* RbMgScS3 (Cmcm): r²SCAN+rVV10 calculated band gap 2.5 eV
* tetragonal ordered MgTe0.8S0.2 (I-4, tetragonal), start: r²SCAN: GW (G0W0@r²SCAN) calculated band gap 4.1 eV
* monoclinic AgCaCoF6 (C2, monoclinic): r²SCAN+U calculated band gap 0.3 eV
* monoclinic C2O6Sb2 (C2/m, monoclinic): r²SCAN+U+rVV10 calculated band gap 2.3 eV
* cubic CuO6Sr2Ta (Fm-3m, cubic): hybrid DFT (HSE06) calculated band gap 2.5 eV
* YNb3C3 (R3m): DFT (r2SCAN) calculated band gap 0.0 eV
* tetragonal H6Mg2Sr (P4/mmm, tetragonal): hybrid DFT (HSE06) calculated band gap 3.8 eV
* hexagonal NdNi2O6Sb (P63/m, hexagonal): r²SCAN+U+rVV10 (remark: 4f levels left out) calculated band gap 2.9 eV
* RbScO2 (R-3m): r²SCAN+rVV10 calculated band gap 3.8 eV
* CaCoC (P42/mmc): DFT (r2SCAN) calculated band gap 0.0 eV
* monoclinic Ag2AlO4Sc (P2/m, monoclinic): hybrid DFT (HSE06) calculated band gap 3.0 eV
* rhombohedral Cd2InNaS4 (R32, rhombohedral): hybrid DFT (HSE06) calculated band gap 2.5 eV
* GaVO3 (C2/c): r²SCAN+U calculated band gap 1.6 eV
* monoclinic La2O4Sn (C2/c, monoclinic): r²SCAN+rVV10 calculated band gap 2.4 eV
* triclinic BF6Rh (P-1, triclinic): DFT (r2SCAN) calculated band gap 1.5 eV
* tetragonal sodium borohydride (P42/nmc, tetragonal): DFT (r2SCAN) calculated band gap 6.8 eV
* monoclinic bismuth zinc titanate (Cm, monoclinic): G0W0 with spin-orbit coupling calculated band gap 4.2 eV
* triclinic dibromine trioxide (P-1, triclinic): r²SCAN+rVV10 calculated band gap 1.4 eV
* triclinic La3MoO6 (P-1, triclinic): DFT (r2SCAN) calculated band gap 1.4 eV
* orthorhombic IrMg2O4 (Imma, orthorhombic): DFT (r2SCAN) calculated band gap 0.2 eV
* orthorhombic BiCl7Hf (Pmc21, orthorhombic): hybrid DFT (HSE06) calculated band gap 3.0 eV
* monoclinic O2Sn3 (P2/m, monoclinic): r²SCAN+rVV10 calculated band gap 0.0 eV
* cubic aluminum phosphate (I-43m, cubic): DFT (r2SCAN) calculated band gap 6.3 eV; vs observed: AlPO4 (phase not stated): optical gap = 8.1 eV
* orthorhombic Ni3P4 (Pmn21, orthorhombic), no spin: r²SCAN+rVV10 calculated band gap 0.0 eV